DFT results

Within r2SCAN+rVV10, Ni5 Si1 Te2 (#139) is found to have a hyperbolic window width of 0.00 eV and a mean interband ε″ (800–2500 nm) of 32.